compound  symmetry  case  functional  remark  average net Bader charge of 2 gallium atoms at a distance of 2.7 Å from the defect centre [e]  average net Bader charge of 2 nitrogen atoms at a distance of 3.0 Å from the defect centre [e]  Bader effective charge of an individual N atom at a distance of 3.4 Å from the defect center [e]  Bader effective charge of an individual Ga atom at a distance of 3.5 Å from the defect center [e]  average net Bader charge of 2 nitrogen atoms at a distance of 3.5 Å from the defect centre [e]  Bader effective charge of an individual Ga atom at a distance of 3.7 Å from the defect center [e]
wurtzite GaN  P63mc  interstitial Ru, charge 0  DFT-r2SCAN  the ground state's spin is unsure  1.60  -1.60  -1.61  1.61  -1.60  1.63